DFT results

At the r2SCAN level, LaGeBO5 stillwellite (space group P3_1) shows a single-axis rms displacement u_rms (La, 298 K) of 0.072 Å, a single-axis rms displacement u_rms (Ge, 298 K) of 0.064 Å, a single-axis rms displacement u_rms (B, 298 K) of 0.070 Å and a single-axis rms displacement u_rms (O, 298 K) of 0.092 Å. At the r2SCAN level, triclinic B2 Cl1 O4 Pr1 (space group P-1) shows a single-axis rms displacement u_rms (Pr, 298 K) of 0.076 Å, a single-axis rms displacement u_rms (B, 298 K) of 0.082 Å, a single-axis rms displacement u_rms (O, 298 K) of 0.094 Å and a single-axis rms displacement u_rms (Cl, 298 K) of 0.117 Å. According to r2SCAN, hexagonal Mn1 N3 Sr3 (space group P6_3/m) has a single-axis rms displacement u_rms (Sr, 298 K) of 0.091 Å, a single-axis rms displacement u_rms (Mn, 298 K) of 0.077 Å and a single-axis rms displacement u_rms (N, 298 K) of 0.096 Å. According to r2SCAN, KCuZrF7 (space group Cmcm) has a single-axis rms displacement u_rms (K, 298 K) of 0.230 Å, a single-axis rms displacement u_rms (Cu, 298 K) of 0.100 Å, a single-axis rms displacement u_rms (Zr, 298 K) of 0.085 Å and a single-axis rms displacement u_rms (F, 298 K) of 0.129 Å.